Computed values

Crystal	Space group	System	Method	Electronic permittivity by independent particles
ThTeF2	Pmmn	gap: HSE06, wavelength: 500, thickness: 500	r²SCAN+D4 with independent particles and HSE06's gap	6.78
Cd(IO3)2 (cadmium iodate)	#15	gap: HSE06, wavelength: 589, thickness: 500	r²SCAN+rVV10 with independent particles and HSE06's gap	4.52